Simulation summary

[HISS] interstitial H in amorphous In-Ga-Zn-O with an In:Ga:Zn atomic ratio of 1:1:4, mean across samples, EF at CBM, reservoir ½H2 (remark: a learned potential made the glass; the activation energy is too high, to judge by measurements): E_form,min + E_mig (long-range), charge +1 = 0.63 eV
[HSE06 (relaxed in HSE06)] interstitial H in amorphous In-Zn-O with an In/Zn atomic ratio of 1/2, mean across samples, EF at CBM, reservoir ½H2 (remark: a learned potential made the glass; the activation energy is too high, to judge by measurements): E_form,min + E_mig (long-range), charge +1 = 0.00 eV
[DD-PBE0] interstitial H in amorphous In-Sn-Zn-O with an In:Sn:Zn atomic ratio of 1:1:1, 150-atom cell, configuration 4, Fermi energy at the conduction band edge, ½H2 reference (remark: a learned potential made the glass; the activation energy is too high, to judge by measurements on In-Ga-Zn oxides): E_form,min + E_mig (long-range), charge +1 = 0.14 eV
[HISS] H_i in a-SnO2, 156-atom cell, configuration 1, Fermi energy at the conduction band edge, ½H2 reference (remark: a learned potential made the glass; the activation energy is too high, to judge by measurements on In-Ga-Zn oxides): E_form,min + E_mig (long-range), charge +1 = -0.13 eV